Ge4Se3S [P-1], point defect Ga_Ge, at the 2i position of the ordered alloy, a site surrounded by 1 S and 2 Se atoms at 2.53 Å on average / HSE06 (remark: a charge may not be stable; not checked against measurements) / E(+/0) - E_VBM: 0.45 eV / donor ionization energy (+/0): 1.01 eV / acceptor ionization energy (0/-): 0.50 eV / E_CBM - E(0/-): 0.96 eV